Computed values

BaSn3O4 (P-62c), element: O by the filling of voids (r2SCAN) → oxygen uptake in atoms per formula unit 3